DFT results

Calculations on Cu4Hf2Se5S in Pm with B1WC yield a strong optical absorption onset E<sub>onset</sub> at 10 μm⁻¹ of 2.465 eV, a reflectance at 589 nm of 31.05 %, an optical constant n at 589 nm of 3.493, an extinction coefficient at 589 nm of 0.279, an optical constant n at 193 nm of 2.128 and an extinction coefficient at 193 nm of 1.410. Calculations on RhAsP in P21/c with TASK yield a calculated minimum direct energy gap of 0.775 eV. Calculations on MgAu<sub>2</sub>Ga intermetallic in P6<sub>3</sub>/mmc with hybrid DFT (HSE06) yield an electronic DOS in a window of about ±0.4 eV centered on the Fermi energy of 0.185 states/eV per atom. With hybrid DFT (HSE06), we obtain for Ir3PtCu4 in C2/m an enthalpy of formation of 0.19 eV/atom.